Computed values

- Ga4TeSe2S [P3m1], ε_biax = -3.6% in the (0001) plane: PBE+D3(BJ) out-of-plane strain normal to (0001) 2.163 %
- Ge2SbAlSe5 [P3m1], ε_biax = -1.6% in the (0001) plane: rev-vdW-DF2 out-of-plane strain normal to (0001) 1.401 %
- Hf2P (hafnium phosphide) [P-62m], ε_biax = +3% in the (0001) plane: r²SCAN out-of-plane strain normal to (0001) -3.401 %
- Li2TaNbO6 (lithium tantalum niobium oxide) [R-3], ε_biax = -1% in the (0001) plane: PBEsol out-of-plane strain normal to (0001) 0.736 %
- α-cobalt, ε_biax = -4.5% in the (0001) plane: PBE out-of-plane strain normal to (0001) 2.824 %
- WMoTe4 [P-6m2], -1.6% biaxial strain in the (0001) plane: rev-vdW-DF2 out-of-plane strain normal to (0001) 0.815 %
- Hf2TiSe4Te2 [P3m1], ε_biax = +1.6% in the (0001) plane: r2SCAN+D3(BJ) out-of-plane strain normal to (0001) -0.773 %
- In2GaAlO6 (indium gallium aluminum oxide) [P-6m2], ε_biax = +1% in the (0001) plane: PBE out-of-plane strain normal to (0001) -0.903 %
- InGaZnO4 [R3m], +2.4% biaxial strain in the (0001) plane: PBE out-of-plane strain normal to (0001) -2.288 %
- ordered Sn1.5Si0.5C [P3m1], ε_biax = -1.2% in the (0001) plane: r2SCAN+rVV10 out-of-plane strain normal to (0001) -0.044 %
- ordered CuTe0.5Se0.5 [P-6m2], ε_biax = -3% in the (0001) plane: PBE out-of-plane strain normal to (0001) 4.830 %
- NaYAsBr [R3m], -1% biaxial strain in the (0001) plane: LDA out-of-plane strain normal to (0001) 0.840 %
- BiTe (bismuth monotelluride) [R-3m], ε_biax = +2.25% in the (0001) plane: PBEsol out-of-plane strain normal to (0001) -4.225 %
- HfZrSSe3 [P3m1], ε_biax = -0.75% in the (0001) plane: PBE+D3(BJ) out-of-plane strain normal to (0001) 0.292 %
- ScGeSbTe4 [R3m], ε_biax = -1% in the (0001) plane: r2SCAN+rVV10 out-of-plane strain normal to (0001) 0.982 %
- Ni3TeO6 (nickel orthotellurate) [R3], ε_biax = -2% in the (0001) plane: PBEsol out-of-plane strain normal to (0001) 2.201 %
- ordered Ga0.5In0.5N [R-3m], ε_biax = -2.4% in the (0001) plane: PBEsol out-of-plane strain normal to (0001) 1.142 %
- PtPdSi (platinum palladium silicide) [P-62m], ε_biax = -1.5% in the (0001) plane: PBE out-of-plane strain normal to (0001) 2.267 %
- HgCd7S6Te2 [P3m1], ε_biax = -1% in the (0001) plane: PBEsol out-of-plane strain normal to (0001) 0.875 %
- InCu3O2 (indium copper oxide) [R-3m], ε_biax = +2.4% in the (0001) plane: PBEsol out-of-plane strain normal to (0001) -3.097 %
- NbMoN2 (niobium molybdenum nitride) [P-3m1], ε_biax = +1.6% in the (0001) plane: PBE out-of-plane strain normal to (0001) -0.741 %
- Ge7C [P3m1], ε_biax = +1.6% in the (0001) plane: r²SCAN out-of-plane strain normal to (0001) -0.394 %
- Ag5InAsO6 [P312], ε_biax = +0.5% in the (0001) plane: PBEsol out-of-plane strain normal to (0001) -0.374 %
- In9Al2GaTe3Se9 [P31m], ε_biax = -1% in the (0001) plane: PBE+D3(BJ) out-of-plane strain normal to (0001) 0.564 %
- BaMg2P2 (barium magnesium phosphide) [P-3m1], ε_biax = +1.5% in the (0001) plane: PBEsol out-of-plane strain normal to (0001) -0.874 %
- MnTi2SnO6 (manganese titanium tin oxide) [R3], ε_biax = +1% in the (0001) plane: PBEsol out-of-plane strain normal to (0001) -1.165 %
- MgZn4S5 [R3m], +3% biaxial strain in the (0001) plane: LDA out-of-plane strain normal to (0001) -1.987 %
- ordered In0.4Ga0.6As [R3m], ε_biax = +1% in the (0001) plane: PBE out-of-plane strain normal to (0001) -0.469 %
- Y2Sc3Al2N7 (yttrium scandium aluminum nitride) [R3m], ε_biax = -0.5% in the (0001) plane: PBEsol out-of-plane strain normal to (0001) 0.217 %
- ordered In0.4Al0.6As [R3m], ε_biax = -1.5% in the (0001) plane: PBEsol out-of-plane strain normal to (0001) 0.880 %
- CuIn2SnO6 (copper indium tin oxide) [P-6m2], ε_biax = +1% in the (0001) plane: r²SCAN out-of-plane strain normal to (0001) -1.031 %
- C (carbon) [R-3m], ε_biax = +2.4% in the (0001) plane: rev-vdW-DF2 out-of-plane strain normal to (0001) 0.629 %